DFT results

| Crystal | Symmetry | Theory | Energy of formation [eV/atom] |
|---|---|---|---|
| Y6PtAs2Te3 | C2/m | r2SCAN+rVV10 | -1.65 |
| AgMgVCl6 | P-31c | r2SCAN+U | -1.51 |
| LaNi3Sn2 | P-62m | r2SCAN meta-GGA | -0.45 |
| P2Se | Cm | r2SCAN+rVV10 | 0.02 |
| Ca2Ir3Ga5 | Ibam | r2SCAN meta-GGA | -0.67 |
| BaNbVO6 | P3 | r2SCAN meta-GGA | -2.94 |
| Na2CrPuS4 | P2/m | r2SCAN meta-GGA | -1.52 |
| Eu3Lu2Sb3O14 | R-3m | r2SCAN meta-GGA | -2.74 |
| La2B3C2 | P2/m | r2SCAN meta-GGA | -0.48 |
| InSn3Se6 | P21/m | r2SCAN+rVV10 | -0.41 |
| La3FeWO6S3 | P6_3/m | r2SCAN meta-GGA | -2.70 |
| Mn3Co | P4/mmm | r2SCAN meta-GGA | -0.10 |
| Rb2In2Sb2O | C2/m | r2SCAN+rVV10 | -0.85 |
| NaPb2NpBr8 | P2/m | r2SCAN+U | -1.46 |
| C12H14Cr2N2O7 | P2_1 | r2SCAN+rVV10 | -0.47 |
| Fe5Ga | Cmmm | r2SCAN meta-GGA | -0.07 |